{"compound": "InZn4Sr5", "space_group": "P4/mmm, No. 123", "method": "r2SCAN", "mean Bader basin volume V_Bader of Sr [Å3]": 22.1, "mean Bader basin volume V_Bader of Zn [Å3]": 36.8, "mean Bader basin volume V_Bader of In [Å3]": 43.8}
{"compound": "Ba4NaGe3S10Cl", "space_group": "P6_3, No. 173", "method": "r²SCAN+rVV10", "mean Bader basin volume V_Bader of Na [Å3]": 10.1, "mean Bader basin volume V_Bader of Ba [Å3]": 27.2, "mean Bader basin volume V_Bader of Ge [Å3]": 12.8, "mean Bader basin volume V_Bader of S [Å3]": 31.6, "mean Bader basin volume V_Bader of Cl [Å3]": 32.8}
{"compound": "In2Mg2LaBa", "space_group": "P-3m1, No. 164", "method": "r2SCAN", "mean Bader basin volume V_Bader of Ba [Å3]": 33.8, "mean Bader basin volume V_Bader of La [Å3]": 26.9, "mean Bader basin volume V_Bader of Mg [Å3]": 12.5, "mean Bader basin volume V_Bader of In [Å3]": 53.8}
{"compound": "GaPdCa", "space_group": "Pnma, No. 62", "method": "r2SCAN", "mean Bader basin volume V_Bader of Ca [Å3]": 13.8, "mean Bader basin volume V_Bader of Pd [Å3]": 26.4, "mean Bader basin volume V_Bader of Ga [Å3]": 20.0}
{"compound": "La5Bi4Sb", "space_group": "I4/m", "method": "r²SCAN+rVV10", "mean Bader basin volume V_Bader of La [Å3]": 25.1, "mean Bader basin volume V_Bader of Bi [Å3]": 47.2, "mean Bader basin volume V_Bader of Sb [Å3]": 46.2}
{"compound": "K2NiN4O12", "space_group": "Cc, No. 9", "method": "r²SCAN+U", "mean Bader basin volume V_Bader of K [Å3]": 20.2, "mean Bader basin volume V_Bader of Ni [Å3]": 9.2, "mean Bader basin volume V_Bader of N [Å3]": 5.6, "mean Bader basin volume V_Bader of O [Å3]": 15.1}
{"compound": "HfScS3", "space_group": "P2_1/m, No. 11", "method": "r2SCAN", "mean Bader basin volume V_Bader of Sc [Å3]": 10.4, "mean Bader basin volume V_Bader of Hf [Å3]": 12.8, "mean Bader basin volume V_Bader of S [Å3]": 27.2}
{"compound": "Ga7Cu5Sc", "space_group": "Imm2, No. 44", "method": "r2SCAN", "mean Bader basin volume V_Bader of Sc [Å3]": 12.0, "mean Bader basin volume V_Bader of Cu [Å3]": 13.1, "mean Bader basin volume V_Bader of Ga [Å3]": 15.6}
{"compound": "CePb2KBr8", "space_group": "P2/m, No. 10", "method": "r²SCAN+U", "mean Bader basin volume V_Bader of K [Å3]": 21.8, "mean Bader basin volume V_Bader of Pb [Å3]": 26.4, "mean Bader basin volume V_Bader of Ce [Å3]": 21.3, "mean Bader basin volume V_Bader of Br [Å3]": 43.5}
{"compound": "Y15C19", "space_group": "P4/mnc, No. 128", "method": "r2SCAN", "mean Bader basin volume V_Bader of Y [Å3]": 14.4, "mean Bader basin volume V_Bader of C [Å3]": 15.9}
{"compound": "Fe2LuB2", "space_group": "I4/mmm, No. 139", "method": "r2SCAN", "mean Bader basin volume V_Bader of Lu [Å3]": 12.1, "mean Bader basin volume V_Bader of Fe [Å3]": 10.9, "mean Bader basin volume V_Bader of B [Å3]": 10.5}
{"compound": "Ag2MgInS4", "space_group": "I-4", "method": "r2SCAN", "mean Bader basin volume V_Bader of Ag [Å3]": 21.8, "mean Bader basin volume V_Bader of Mg [Å3]": 6.4, "mean Bader basin volume V_Bader of In [Å3]": 18.9, "mean Bader basin volume V_Bader of S [Å3]": 30.1}